Simulation summary

| compound | symmetry | functional | CIE 1976 lightness | colour parameter a* | CIELAB yellow-blue coordinate b* | C*_ab |
|---|---|---|---|---|---|---|
| monoclinic Al₃Pt₂Sc₂Ge | Cm | r²SCAN | 77 | 0.00 | 3 | 3 |
| tetragonal Pd₆TiTe | P4/mmm | r²SCAN | 81 | 1 | 1 | 2 |
| hexagonal Co₆LaGe₆ | P6/mmm | r²SCAN | 76 | 0.00 | 4 | 4 |
| hexagonal Fe₃MnSc₂ | P6₃/mmc | r²SCAN | 79 | 1 | 0.00 | 1 |
| SrZn2Si2 | P4/nmm | r²SCAN | 74 | -1 | -8 | 8 |